First-principles data

Within r²SCAN, a neutral Co vacancy (next to 11 Co and 1 Ge) in Co8Ge (space group I4/mmm) (27-atom cell) is found to have an average outward relaxation of the first-neighbor shell around the defect of -0.016 angstrom and a maximum atomic displacement in the host lattice of 0.101 angstrom.